Calculated properties

Formula; Case; Theory; Remark; Transition level above valence band of InAs (+2/+1) [eV]
In dangling bond (backed by two As and one O) with Si in place of the In near the interface of HfO2 on In-terminated InAs(001); 0.2 Å beneath interface 1 in InAs, upper cation-terminated (001) InAs–HfO2 interface; HISS; "one site in one model; one charge is only metastable; a nearby site is lower; a lower state of another sort isn't counted; its depth differs with its charge; the same calculation in HSE06 missed its lab check"; -0.66